First-principles data

* non-polar Pbcn phase of Hf$_{0.5}$Zr$_{0.5}$O$_2$, epitaxially strained to the (001) plane of the polar phase at 0% biaxial strain, in its own lowest-energy orientation, single Hf$_{16}$Zr$_{16}$O$_{64}$ SQS: r²SCAN+rVV10 (remark: not checked against measurements) smallest pseudocubic lattice constant 5.040 Å, intermediate pseudocubic lattice parameter 5.250 Å, longest pseudocubic lattice constant 5.610 Å